{"compound": "amorphous InGaZnO4 (cooled at 3 K/ps)", "system": "In atom (bonded to 6 O; to 5 O without the defect; 2.69 Å from the defect) at interstitial H (charge +1; as a hydroxyl; nearest metals Zn at 2.4 Å, In at 2.7 Å, Zn at 2.9 Å, Ga at 3.0 Å and Zn at 3.0 Å)", "method": "HSE06 on r2SCAN geometries", "remark": "such values missed their lab check, which had only other elements; a learned potential made the glass; includes a lasting rearrangement of the glass", "QCC C_Q for In-115 [MHz]": 208}